DFT results

| compound | symmetry | method | bulk modulus [GPa] | lab value |
|---|---|---|---|---|
| Al2DyPd | Cmcm | MACE-MPA-0 (machine-learned potential) | 90 | - |
| Cs2PdIClBr2 | Pm | PET-OMat-S (machine-learned potential) | 8 | - |
| ZrTl2Ga | I4/mmm | HSE06 | 82 | - |
| Cd3S2Se | C2/c | PBEsol | 79 | - |
| Co2FeIn2Ir2Mn | P-4m2 | PET-OMat-S (machine-learned potential) | 162 | - |
| GaSe3Y | Pnma | MACE-MPA-0+D3(BJ) (machine-learned potential) | 60 | - |
| PtTa4Ti5 | P4/mmm | MACE-MPA-0 (machine-learned potential) | 141 | - |
| IrNbV4 | F-43m | PET-OMat-S (machine-learned potential) | 200 | - |
| CuNi2Ru3 | P4mm | PET-OMat-S (machine-learned potential) | 218 | - |
| AsSbSe4 | P-1 | PET-OMAD-S+D3(BJ) (machine-learned potential) | 35 | - |
| AsIn8P7 | Fmm2 | MACE-MPA-0+D3(BJ) (machine-learned potential) | 70 | - |
| Al2CdZr | P4/mmm | MACE-MPA-0 (machine-learned potential) | 97 | - |
| Cl6LuNa3 | R3 | PET-OMat-S (machine-learned potential) | 21 | - |
| Ca6Ga2O | Fm-3m | SevenNet-l3i5 (machine-learned potential) | 33 | - |
| Co3Si5Ta | I-4m2 | PBEsol | 197 | - |
| TiNb5NiPt | Pmm2 | SevenNet-0 (machine-learned potential) | 183 | - |
| FeSi2 | C2/m | PBEsol | 185 | FeSi2 (Cmce): bulk modulus = 243.5 GPa |
| Au4Ga3La | P4/mmm | r2SCAN | 99 | - |
| CsRbCaFeH6 | P3m1 | PET-OMat-S (machine-learned potential) | 17 | - |
| Ir4Zn3Si | I4/mmm | r2SCAN | 250 | - |
| MgFePd6 | Cmmm | EAM (force field) | 160 | - |
| CaAuF5 | P-1 | SevenNet-0 (machine-learned potential) | 14 | - |
| AlCu2Ti3 | P4/mmm | PBEsol | 134 | - |
| Br5PSr4 | C2/m | PET-MAD-S 1.6 (machine-learned potential) | 19 | - |
| BaCuBi | P63/mmc | MACE-MPA-0 (machine-learned potential) | 39 | - |
| Li2PbRaSe4 | I-42m | PBEsol | 33 | - |
| Cl2F2KTi | P4/mmm | MACE-MPA-0 (machine-learned potential) | 46 | - |
| Fe2PtTi3 | P4/mmm | PET-OMat-S (machine-learned potential) | 182 | - |
| Br4C4S3 | P-1 | PET-MAD-S 1.6+D3(BJ) (machine-learned potential) | 10 | - |
| Sb2Sc3Te | P-3m1 | MACE-MPA-0 (machine-learned potential) | 62 | - |
| Ga2O6SbSc | R3 | MACE-MPA-0 (machine-learned potential) | 111 | - |
| As3MoPW | Cm | PET-OMat-S (machine-learned potential) | 140 | - |